DFT results

crystal & case & functional & remark & pair potential V(r) at r = 1 Å [eV] & pair potential V(r) at r = 1.1 Å [eV] & pair potential V(r) at r = 1.2 Å [eV] & pair potential V(r) at r = 1.3 Å [eV] & pair potential V(r) at r = 1.4 Å [eV] & pair potential V(r) at r = 1.5 Å [eV] \\
\hline
pair of neutral C and Pd atoms in vacuum & zero of energy at infinitely separated atoms, lowest electronic state obtained & scalar-relativistic PBE0 & not checked against measurements & 29.21 & 15.05 & 6.793 & 1.965 & -0.792 & -2.265 \\